Li2ScMgSnSb (space group P3m1) was studied in Boltzmann equation in r2SCAN, where its fraction of the phonon thermal conductivity carried by interband tunneling at 300 K (r2SCAN BTE) equals 7.59 % and its average relative linewidth ⟨Γ/ω⟩ at 300 K from the r2SCAN phonon Boltzmann equation equals 5.60 %.